Computed values

[r2SCAN+rVV10] HF-covered hexagonal La2O3(0001) (7.5 HF per nm², starting from the bare surface), 1.20 nm² slab cell (remark: a rebuilt layer, which a real surface needn't reach; from a provisional projection): avg. ICOHP(O–La) before modification (intact back bonds, lifted surface O bound to 1 added H) = -1.93 eV, bond-averaged ICOHP after modification between a lifted surface O bound to 1 added H and the La neighbours to which it is still back-bonded = -2.33 eV